Compound & System & Method & Remark & Result \\
\hline
HfO2:La (Pca2₁, 6.25% cation-site substitution, 1.56% of O sites vacant for charge balance) & (001) film, ε_xx = ε_yy = +2%, single SQS cell (Hf30La2O63), lowest unconstrained switching pathway found, 32 f.u. switched & HSE06 on r²SCAN+rVV10 geometries & not checked against measurements & switching barrier 39.0 meV per formula unit \\
Hf0.5Zr0.5O2 (polar orthorhombic, No. 29) doped with Sr and W on 3.12% and 3.12% of the cation sites respectively & zero stress, single Hf15Zr15SrWO64 SQS, lowest-energy unconstrained switching path found, 32 f.u. reversed & DFT (r2SCAN) & not checked against measurements; its saddle is one of uniform reversal & switching barrier 32.1 meV per formula unit \\
polar orthorhombic (Pca21) HfO2 with Sn on 6.25% of the cation sites & (111) film at +2% biaxial strain, one quasi-random Hf30Sn2O64 cell, lowest unconstrained path found for polarization reversal in 32 formula units & DFT (PBEsol) & not checked against measurements & switching barrier 37.7 meV per formula unit \\
Hf0.75Zr0.25O2:Sc (Pca2₁, 6.25% cation-site substitution, 1.56% of O sites vacant for charge balance) & zero stress, single Hf23Zr7Sc2O63 SQS, homogeneous polarization switching via Pbcm, O ions crossing the cation planes & HSE06 on r²SCAN+rVV10 geometries & not checked against measurements & switching barrier 186.4 meV per formula unit \\
ZrO2:Zn (Pca2₁, 3.12% cation-site substitution, 1.56% of O sites vacant for charge balance) & (001) thin film, in-plane biaxial strain 0%, one Zr31ZnO63 quasirandom supercell, homogeneous ferroelectric switching along the Pbcm path in which O²⁻ penetrates the cation planes & DFT (LDA) & not checked against measurements & switching barrier 125.8 meV per formula unit; energy of the reversed state relative to the start, with the dopants left in place 0.0 meV per formula unit; spontaneous polarization (half the charge switched along c) 65.9 μC/cm² \\
Hf0.75Zr0.25O2:Gd (Pca2₁, 6.25% cation-site substitution, 1.56% of O sites vacant for charge balance) & zero stress, single Hf23Zr7Gd2O63 SQS, homogeneous polarization switching via Pbcm, O ions crossing the cation planes & r²SCAN+rVV10 & not checked against measurements & switching barrier 151.1 meV per formula unit; energy of the reversed state relative to the start, with the dopants left in place 2.8 meV per formula unit; spontaneous polarization (half the charge switched along c) 66.4 μC/cm² \\
polar orthorhombic (Pca21) Hf0.5Zr0.5O2 with Sc on 6.25% of the cation sites and H on 3.12% of the anion sites & stress-free, one quasi-random Hf15Zr15Sc2O62H2 cell, uniform polarization reversal with the polar and spacer layers swapping roles & r²SCAN+rVV10 & not checked against measurements; another path to the same state is lower & switching barrier 107.6 meV per formula unit \\
polar orthorhombic (Pca21) HfO2 with Ba on 3.12% of the cation sites and W on 3.12% of the cation sites & stress-free, one quasi-random Hf30BaWO64 cell, uniform polarization reversal through the tetragonal structure & DFT (r2SCAN) & not checked against measurements; the tetragonal structure is distorted & switching barrier 61.0 meV per formula unit; energy of the reversed state relative to the start, with the dopants left in place -11.3 meV per formula unit; spontaneous polarization (half the charge switched along c) 49.7 μC/cm² \\